Calculated properties

DFT (r2SCAN) predicts that La2Mg3Zn in R-3m has a ⟨q_Bader⟩(La) of 0.83 e and a ⟨q_Bader⟩(Zn) of -1.92 e.
r²SCAN+U predicts that Sr2Co3O8 in P-1 has a ⟨q_Bader⟩(Sr) of 1.64 e, a ⟨q_Bader⟩(Co) of 1.66 e and a ⟨q_Bader⟩(O) of -1.03 e.
DFT (r2SCAN) gives NSnZr₂ in No. 166 a ⟨q_Bader⟩(Zr) of 1.49 e, a ⟨q_Bader⟩(Sn) of -0.99 e and a ⟨q_Bader⟩(N) of -1.99 e.
r²SCAN+rVV10 gives C12H8CoN4 in C2/c a ⟨q_Bader⟩(Co) of 1.27 e, a ⟨q_Bader⟩(C) of 0.13 e, a ⟨q_Bader⟩(N) of -0.85 e and a ⟨q_Bader⟩(H) of 0.08 e.
DFT (r2SCAN) predicts that Au₂Ga₄Zr₃ in No. 12 has a ⟨q_Bader⟩(Zr) of 1.46 e, a ⟨q_Bader⟩(Au) of -1.46 e and a ⟨q_Bader⟩(Ga) of -0.37 e.
DFT (r2SCAN) predicts that GeNi₅Zn₂ in No. 139 has a ⟨q_Bader⟩(Ni) of -0.13 e, a ⟨q_Bader⟩(Zn) of 0.23 e and a ⟨q_Bader⟩(Ge) of 0.17 e.
r²SCAN+rVV10 predicts that Ba₃N₃W in No. 176 has a ⟨q_Bader⟩(Ba) of 1.26 e, a ⟨q_Bader⟩(W) of 1.33 e and a ⟨q_Bader⟩(N) of -1.64 e.
DFT (r2SCAN) predicts that CrMo₄V in No. 123 has a ⟨q_Bader⟩(V) of 0.70 e, a ⟨q_Bader⟩(Mo) of -0.22 e and a ⟨q_Bader⟩(Cr) of 0.18 e.